With DFT-LDA, we obtain for a 2D slab of Sn<sub>2</sub>Ge<sub>2</sub>SeTe<sub>3</sub> (remark: doubtful: the gap is so narrow that the bands may be inverted) an effective mass of electrons of 0.29 m0. Calculations on cubic GeTe [Fm-3m] with DFT (PBEsol) yield a K<sub>0</sub> of 57 GPa. Experimentally, GeTe (R3m) has a bulk modulus of 49.9 GPa. Calculations on tetragonal KHF<sub>2</sub> (-1.5% uniaxial strain along [110]) with DFT (PBEsol) yield an average Poisson strain of 0.346 %. With GW (G0W0 from PBE), we obtain for rhombohedral Li<sub>4</sub>PCl [No. 166] a computed E<sub>g</sub> of 1.92 eV. Calculations on GaAl5As6 [Cm] (-2% uniaxial strain along [100]) with DFT (PBE) yield a cell length a of 14.75 angstrom, a cell length b of 4.069 angstrom, a unit-cell parameter c of 9.732 angstrom, a D<sub>calc</sub> of 3.865 g/cm^3, an average nearest-neighbor distance of 2.471 angstrom and a shortest Ga–neighbor distance in the first coordination shell of 2.487 angstrom. Calculations on a 2D slab of LiF<sub>2</sub> with DFT (PBE) yield an average nearest-neighbor distance of 1.984 angstrom, a thickness between the outermost atoms of 1.790 angstrom, a cell length a of 2.807 angstrom, a cell length b of 5.752 angstrom and an average distance from the Li site to its 4 nearest neighbors of 1.991 angstrom. Calculations on Ni3Fe [C2/m] with revPBE yield a total magnetic moment per atom of 1.18 μ_B/atom. Experimentally, Ni3Fe (Cu3Au type, Pm-3m) has a saturation moment per atom of 1.2 μB (ordered, approximate). With DFT (PBEsol), we obtain for monoclinic ordered Ga<sub>0.25</sub>Al<sub>0.75</sub>N [No. 8] (-1% biaxial strain in the (001) plane) a maximum distance from Ga to its first-shell neighbors of 1.943 angstrom and an ε<sub>zz</sub> (z normal to the (001) plane) of 0.710 %.